Simulation summary

Li on Hf's site in monoclinic HfO2 in P21/c (charge -2, spin 1/2, about C1 symmetry) was studied in HSE06 (remark: this charge is never the stable one), where its total hafnium spin population equals -0.03 electrons, its total lithium spin population equals 0.00 electrons and its total oxygen spin population equals 1.03 electrons.